Task: estimate the r²SCAN result for ZrMnFePt₅ in I4mm.
Answer: ΔEf -0.79 eV per atom

Q: What does r2SCAN+U give for VMoF₆ in Imma?
A: The ΔEf is -2.97 eV per atom.

Q: What does r²SCAN give for PtAuIn4 in P4/mmm?
A: The ΔEf is -0.47 eV per atom.

Q: What does r²SCAN give for K₂HgPdF₆ in R3̄?
A: The ΔEf is -2.13 eV per atom.

Q: What does r2SCANh give for LiPbGaF₆ in P312?
A: The ΔEf is -2.91 eV per atom.

Q: What does r2SCAN+U give for FeRhSbO6 in P42nm?
A: The ΔEf is -1.44 eV per atom.

Q: What does r²SCAN give for K₂Na₅O₂I₃ in I4/mmm?
A: The ΔEf is -1.47 eV per atom.

Q: What does r2SCAN+rVV10 give for Mg2CdAs2 in Cm?
A: The ΔEf is -0.53 eV per atom.

Task: estimate the r²SCAN result for Li₄GeS₄ in P4₂/nmc.
Answer: ΔEf -1.21 eV per atom

Q: What does r²SCAN give for Li₃Fe₅S₈ in P4̄?
A: The ΔEf is -0.84 eV per atom.

Q: What does r²SCAN give for RbSc₂F₇ in Cmmm?
A: The ΔEf is -4.06 eV per atom.

Task: estimate the r²SCAN result for CaSO4 in P6422.
Answer: ΔEf -2.38 eV per atom
Experiment gives it a formation enthalpy of -1425.2 kJ/mol (α, 298 K, soluble form).

Q: What does GGA-PBE give for Sr₃Ag₂Zn₄Ga₆ in I4/mmm?
A: The ΔEf is -0.35 eV per atom.

Task: estimate the r2SCANh result for Li₂ZnCl₄ in I4̄.
Answer: ΔEf -1.79 eV per atom

Q: What does r²SCAN give for Li₃Sc₃Ni₂Sn₃ in I4̄m2?
A: The ΔEf is -0.54 eV per atom.

Q: What does PBE0 give for Li₂LuScO₄ in I4̄m2?
A: The ΔEf is -3.08 eV per atom.

Task: estimate the r2SCAN+U result for UTaO₄ in R3̄m.
Answer: ΔEf -3.16 eV per atom

Task: estimate the r²SCAN result for NaOsO₃ in Pnna.
Answer: ΔEf -1.43 eV per atom

Q: What does r²SCAN give for Ca₄Ga₆O₁₃ in I4̄3m?
A: The ΔEf is -2.48 eV per atom.

Q: What does r²SCAN give for ordered In₀.₅Ga₀.₅Te in P6₃mc?
A: The ΔEf is -0.44 eV per atom.

Q: What does r²SCAN give for ordered Na₀.₄Li₀.₆N₃ in C2/m?
A: The ΔEf is -0.14 eV per atom.

Task: estimate the HSE result for Lu₃TaO₄N₂ in P2₁/c.
Answer: ΔEf -2.73 eV per atom

Task: estimate the r2SCANh result for beta-SbO2 in C2/c.
Answer: ΔEf -1.34 eV per atom
In experiments on Sb2O4 (cervantite, Pna21), the formation enthalpy is -907.5 kJ/mol (298.15 K).

Q: What does r2SCAN+rVV10 give for Ag₂HgO₂ in P4₃2₁2?
A: The ΔEf is -0.29 eV per atom.

Q: What does r2SCAN+rVV10 give for Cs₂RbMnCl₆ in C2/m?
A: The ΔEf is -2.01 eV per atom.

Q: What does GGA-PBE give for Pt₅P₂ in C2/c (spin-paired calculation)?
A: The ΔEf is -0.24 eV per atom.

Q: What does r²SCAN give for EuMg₃SiN₄ in I4₁/a?
A: The ΔEf is -1.18 eV per atom.

Task: estimate the GGA-PBE result for Sc3IrAl3Si2 in P-62m.
Answer: ΔEf -0.87 eV per atom

Q: What does r²SCAN give for Sc₂OsSi₂ in C2/m?
A: The ΔEf is -0.88 eV per atom.

Q: What does r²SCAN give for BC₆ in R3̄m?
A: The ΔEf is 0.22 eV per atom.

Task: estimate the GGA-PBE result for NiAsS in P213.
Answer: ΔEf -0.34 eV per atom

Task: estimate the r2SCAN+rVV10 result for TlCl3 in P63/m.
Answer: ΔEf -0.85 eV per atom
Measurements on TlCl3 (C2/m) find a formation enthalpy of -315.2 kJ/mol (298 K).